- C11b WSi2 with Ta substituted on W sites at the (103)[010] symmetric tilt grain boundary, 1 solute atom per 1.00 nm²: DFT-PBEsol (remark: not checked against measurements) solute-induced change in the work of separation per solute atom in the Rice-Wang model, lowest-energy site on either fracture surface (negative = embrittling) -0.24 eV
- monolayer of MoS2 with S replaced by F at 1.4 per nm², recoil ejection of F from the surface, momentum imparted along the outward normal to F lying 0.27 Å below the uppermost atom and held to the surface by 3 F-Mo bonds, 1.40 nm² surface cell at 0 K: PBEsol on r2SCAN geometries (remark: not checked against measurements) frozen-geometry removal energy E_rem of neutral F 4.87 eV
- silicon-rich hydrogenated amorphous silicon nitride (SiN:H) with 13% H (modelled as Si52N56H16), one N2 molecule, at one cell's bottleneck, centred 1.81 Å from the nearest atom of the undisturbed glass, closest contact N to N 2.21 Å: r2SCAN+rVV10 (remark: not checked against measurements; the glass is a bond-switching model; for the intact gas, which may also react with the glass; the gas reacts beyond the saddle; the gas is partly an ion, which semilocal DFT favours) energy barrier for permeation from the gas phase to the highest saddle point on the most favourable path through the glass 4.28 eV, E_TS − E_min for diffusion (TS: highest point of the easiest path through the glass, min: lowest-energy site) 4.44 eV, ZPE correction to the activation energy of permeation 0.07 eV
- hydroxylated (-111) surface of monoclinic HfO2 with 2.3 terminal and 2.3 bridging OH groups per nm², surface O atom (bonded to Hf, and to C of the adsorbate; 0.6 Å above the adsorbate-free surface's top heavy atom) beside intact adsorbed Cr(CO)6, adsorption density 0.76 nm⁻²: r2SCAN on r2SCAN+rVV10 geometries (remark: a bond of the surface opens; less sure, as electrons probably drifted into a level that the hole pulls down) net Bader charge of the core-ionized oxygen atom, core-hole charge included -0.74 e
- an adatom of Mn on free-standing monolayer 2H-WSe2: rev-vdW-DF2 (remark: not checked against measurements) binding energy of the free neutral atom to the sheet (positive if bound) 0.47 eV
- Cu substituting for Al at the Σ5 (210)[001] symmetric tilt grain boundary in CsCl-type RuAl, substituting for Al 1.6 Å from the boundary plane, one solute atom per 1.19 nm²: DFT-r2SCAN (remark: not checked against measurements) segregation energy from substitutional solution in the RuAl bulk (negative when the solute is bound) -0.41 eV
- Rh(cyclo[CCHCHCHCH])(CO)2 on Rh(100): rev-vdW-DF2 (remark: an adsorbate's ring lies on the surface, and has nearly left its metal) q_Bader(ads) -0.53 e, Δφ on adsorption at 1.82 nm² per adsorbate -0.11 eV, largest harmonic frequency of the adsorbed species 3110 1/cm
- fluorinated β-Ga2O3(010) with 11.6×10¹⁴ F/cm², reaction Ga(dmae)2* + F* + Hdmae(g) → Ga(dmae)3* + HF(g) (dmae = 2-dimethylaminoethoxide) at a top Ga atom (originally bonded to 3 F and 2 O), surface area of 1.37 nm² per cell: HSE06-D3(BJ)//r2SCAN+rVV10 (remark: not checked against measurements; a state may be metastable; crowded by its periodic images; the surface is metastable, as it has a lower form) reaction energy for uptake of the ligand -0.17 eV
- gas-phase ligand-exchange reaction Ta(CH3)3Cl2 + SiH3N(CH3)2 → Ta(N(CH3)2)(CH3)3Cl + SiH3Cl: ωB97X-D3(BJ) Δ‡S at 298 K and 1 bar (singlet PES, referenced to separated reactants) -220.9 J/(mol K), ZPE correction to the singlet barrier height measured from the isolated reactants 12.5 kJ mol⁻¹
- Na2Si2O5 with an amorphous structure, reaction Na-O + NH3 → Na-NH2 + H-O of one molecule with one Na-O bond, one site picked for a low TS, d(Na–O) = 2.27 Å, CN(attacked Na) = 4 O, CN(leaving O) = 1 Si + 3 Na, angles to the bond at O = 88°, 120°, 139°: r2SCAN+rVV10 (remark: not checked against measurements; a learned potential made the glass; other bonds change too; the search is unsure in glasses with a metal; includes a lasting rearrangement of the glass) insertion energy of the intact molecule from the gas phase to a site beside the bond in the empty glass -0.86 eV
- 3C-silicon carbide (F-43m), Au_i center: r2SCAN with HSE06 band edges (remark: a lower state may be missing; the guest may have taken a host atom's site; such peaks were too low in GaN) photoluminescence peak energy for radiative recombination of a conduction-band electron with the defect in charge state +2 1.16 eV
- reaction AlCpI2* → AlCpI* + I* on Al/Cu-terminated θ-CuAl2(101): rev-vdW-DF2 TS Al···I distance (bond cleavage) 3.15 Å, transition-state imaginary-mode wavenumber with immobile slab atoms, sign dropped 42 1/cm, q_ads(TS), net Bader charge -0.34 e, ΔZPE‡ (forward) -0.01 eV